Simulation summary

C$_4$HfNbTa$_2$ [Pmm2] (constrained to the HfTa$_2$VC$_4$ lattice) was studied in optB88-vdW, where its density of states within about 0.2 eV of the Fermi energy equals 0.314 states/eV per atom.
Cu$_2$LaP$_2$ [P$\bar{3}$m1] was studied in HSE06 hybrid DFT, where its density of states within about 0.2 eV of the Fermi energy equals 0.468 states/eV per atom.
Within HSE06 hybrid DFT, Nb2Pb [I4/mmm] is found to have a density of states within about 0.2 eV of the Fermi energy of 0.304 states/eV per atom, a mean carrier speed at the Fermi energy of 5.600 10⁵ m/s, a G$_{VRH}$ of 83.36 GPa, a modulus of elasticity (Hill average) of 212.6 GPa, a single-crystal elastic constant C11 of 250.6 GPa and a single-crystal elastic constant C12 of 118.4 GPa.
Within DFT-LDA, Ga3NPSb [P3m1] (at 6 GPa) (remark: doubtful) is found to have a density of states within about 0.2 eV of the Fermi energy of 0.202 states/eV per atom.